Sc3AgZn8 (No. 156) / DFT-PBEsol (remark: doubtful) / enthalpy of mixing ΔH_mix from the P63/mmc end members ScZn2 and AgZn2 -35.37 meV/atom